Calculated properties

| compound | system | theory | remark | harmonic wavenumber [cm-1] |
|---|---|---|---|---|
| α-cristobalite SiO2(101) slab bearing 4.9 single silanols (≡Si-OH) per square nanometer of surface | band of the Hf-N stretch of N bonded to two C, Hf and Zn (mixed with the skeletal bend at N bonded to two C, Hf and Zn; skeletal bend at Zn bonded to N and three O; one mode per cell) at the reacting site after the step Zn-O-H* + Hf(NMe2)4 → Zn-O-Hf(NMe2)3* + HNMe2 (earlier: ZnMe2 binds at O-H and loses Me as CH4, then H2O replaces the grafted group's Me with OH, releasing CH4), cell area 1.6 nm² | PBEsol | such values missed their lab check in r2SCAN+rVV10; the product may have lower forms | 478 |